Computed values

Calculations on F⁻ formation from gaseous WFCl<sub>2</sub> by electron-induced ion-pair dissociation, leaving WCl<sub>2</sub>⁺ with ωB97M-V//ωB97X-D3(BJ) (remark: not checked against measurements) yield an E<sub>th</sub> (thermochemical, 0 K) of 10.46 eV.

With ωB97X-D3(BJ), we obtain for gaseous RuI(CO)3 (name: tricarbonyliodoruthenium) a maximum bond angle θ(C-Ru-I) of 180 degrees.